With DFT (PBEsol), we obtain for PbSnHf2O6 [P4/mmm] (at 9 GPa) a lattice constant a of 4.040 Å, a lattice constant c of 8.080 Å, a density of 9.809 g/cm³, a mean distance to the nearest neighbour of 2.185 Å, a shortest distance from Sn to its first shell of neighbours of 2.849 Å and a longest distance from Sn to its first shell of neighbours of 2.857 Å.
Calculations on CuInCl4 [P2/m] (at 8 GPa) with DFT (LDA) yield a volume of 18.0 Å³ per atom.
With PET-OMat-S (machine-learned potential), we obtain for hexagonal ordered IrNiGe₀.₅Si₀.₅ [P-6m2] a formation energy of -0.30 eV per atom.
Calculations on monoclinic W₂ScCuO₈ [P2] with DFT (PBEsol) yield a density of 7.423 g/cm³, a mean distance to the nearest neighbour of 1.896 Å, a lattice constant a of 4.754 Å, a lattice constant b of 5.728 Å, a lattice constant c of 4.964 Å and a β of the conventional cell of 90.85 °.
With DFT (PBE), we obtain for rhombohedral HfLi₈O₆ [R-3] a computed band gap of 5.56 eV.
Calculations on orthorhombic VPdLiO₄ [Imma] with DFT (r2SCAN) yield a largest spin moment on one atom of 0.000 μB.
When GaP (F-43m) is measured, the electronic permittivity is 9.07 (zincblende, 300 K) and the refractive index is 3.31. Calculations on zinc-blende GaP with DFT (LDA) yield a mean electronic relative permittivity of 10.59, a long-wavelength refractive index (mean over directions) of 3.253 and a birefringence (extraordinary less ordinary index) of 0.000.
Calculations on monoclinic Ti₅ZrN₆ [C2/m] with DFT (PBEsol) yield a shortest distance from Zr to its first shell of neighbours of 2.192 Å and a longest distance from Zr to its first shell of neighbours of 2.192 Å.
Calculations on rhombohedral ordered Sn₀.₂₅Ge₀.₇₅ [R3m] (-0.5% uniaxial strain along [11-20]) with GFN1-xTB (tight binding) yield a volume of 26.1 Å³ per atom.
Calculations on trigonal ordered Sc₀.₂₅In₀.₅Ga₀.₂₅N [P3m1] (at 2.5 GPa) with DFT (PBE) (remark: doubtful) yield a static dielectric constant of 13.2.
With DFT (PBEsol), we obtain for Na3PS4 [I-42m] (remark: doubtful: it includes the strain energy of another functional's geometry) a formation energy of -0.83 eV per atom.
With DFT (PBEsol), we obtain for Mg2Zn2STe3 [Pmm2] a volume of 27.9 Å³ per atom.